free-standing (010) slab of monoclinic (P21/c) ZrO2 with 6 cation layers, double-sided H2O adsorption, 2 per side per 27 Å² cell; r²SCAN+rVV10 (remark: not checked against measurements); cation Bader charge averaged over cation layer 1 on both sides (layer 1 = outermost): 2.70 e; cation Bader charge averaged over cation layer 2 on both sides (layer 1 = outermost): 2.67 e; cation Bader charge averaged over cation layer 3 on both sides (layer 1 = outermost): 2.67 e